## gas-phase DEA reaction CCl3Br + e⁻ → CCl3 + Br⁻
B2GP-PLYP-D3(BJ)//ωB97X-D3(BJ) results
remark: not checked against measurements
thermodynamic threshold energy at 0 K: -1.05 eV

## gas-phase electron-impact dissociative ionization NiF3 + e⁻ → F⁺ + NiF2 + 2e⁻
CCSD(T)//ωB97X-D3(BJ) results
remark: not checked against measurements
thermodynamic threshold energy at 0 K: 19.08 eV

## gas-phase dissociative electron attachment e⁻ + HfCpCl → HfCl + Cp⁻
B2GP-PLYP-D3(BJ)//ωB97X-D3(BJ) results
remark: not checked against measurements; a ground state's spin is unsure; spin-contaminated
thermodynamic threshold energy at 0 K: 2.92 eV

## gas-phase DEA reaction GeH2(OH2) + e⁻ → GeH(OH2) + H⁻
PBE0-D3(BJ)//ωB97X-D3(BJ) results
remark: not checked against measurements
thermodynamic threshold energy at 0 K: 2.29 eV

## gas-phase dissociative ionization e⁻ + Si(GeH3)(OMe)3 → Si(GeH3)(OMe)2 + OCH3⁺ (rearranged) + 2 e⁻
PBE0-D3(BJ)//ωB97X-D3(BJ) results
remark: not checked against measurements
thermodynamic threshold energy at 0 K: 12.11 eV

## gas-phase dissociative electron attachment e⁻ + NtBu → (CH3)2CN + CH3⁻, parent molecule: tert-butylnitrene
B2GP-PLYP-D3(BJ)//ωB97X-D3(BJ) results
remark: not checked against measurements
thermodynamic threshold energy at 0 K: 0.74 eV

## gas-phase dissociative ionization e⁻ + Hf(NMe2)(OMe) → Hf(NMe2) + OCH3⁺ (rearranged) + 2 e⁻
CCSD(T)//ωB97X-D3(BJ) results
remark: not checked against measurements
thermodynamic threshold energy at 0 K: 12.42 eV

## gas-phase ion-pair formation e⁻ + Si(tBu)Cl3 → SiCl3⁻ + tBu⁺ + e⁻
ωB97M-V//ωB97X-D3(BJ) results
remark: not checked against measurements
thermodynamic threshold energy at 0 K: 7.32 eV

## gas-phase electron-impact dissociative ionization AgCl(CO) + e⁻ → Cl⁺ + Ag(CO) + 2e⁻
r2SCAN-D4//ωB97X-D3(BJ) results
remark: not checked against measurements
thermodynamic threshold energy at 0 K: 17.42 eV

## gas-phase ion-pair formation e⁻ + AlCl2(dmae) → AlCl(dmae)⁺ + Cl⁻ + e⁻, dmae: 2-dimethylaminoethoxo
ωB97M-V//ωB97X-D3(BJ) results
remark: not checked against measurements
thermodynamic threshold energy at 0 K: 7.40 eV

## gas-phase dissociative ionization e⁻ + ReO3Me → ReO2Me + O⁺ + 2 e⁻
ωB97M-V//ωB97X-D3(BJ) results
remark: not checked against measurements
thermodynamic threshold energy at 0 K: 20.13 eV

## gas-phase ion-pair formation e⁻ + MoCl5(NMe3) → MoCl5⁻ + NMe3⁺ + e⁻
ωB97M-V//ωB97X-D3(BJ) results
remark: not checked against measurements
thermodynamic threshold energy at 0 K: 4.22 eV

## the gas-phase dissociative ionization e⁻ + InMePh → InPh + CH3⁺ + 2 e⁻
ωB97M-V//ωB97X-D3(BJ) results
remark: not checked against measurements
thermodynamic threshold energy at 0 K: 10.82 eV

## the gas-phase dissociative electron attachment e⁻ + GeF(NH2)2 → GeF(NH2) + NH2⁻
ωB97M-V//ωB97X-D3(BJ) results
remark: not checked against measurements
thermodynamic threshold energy at 0 K: 0.63 eV

## gas-phase dissociative ionization e⁻ + HfEt → Hf⁺ + C2H5 + 2 e⁻
ωB97M-V//ωB97X-D3(BJ) results
remark: not checked against measurements; spin-contaminated; an atom's spin-orbit lowering may be too small
thermodynamic threshold energy at 0 K: 9.16 eV

## gas-phase dissociative electron attachment e⁻ + GeHMe2Cl → GeMe2Cl⁻ + H
ωB97M-V//ωB97X-D3(BJ) results
remark: not checked against measurements
thermodynamic threshold energy at 0 K: 1.46 eV